Computed values

Formula; Symmetry; Method; Remark; Bulk modulus [GPa]
PtCo4Fe5; P4/mmm, tetragonal; EAM (force field); doubtful: it relaxed to a cell whose proportions differ from the given one's by over 8%; 204
Fe5B2; C2/c, monoclinic; SevenNet-l3i5 (machine-learned potential); -; 189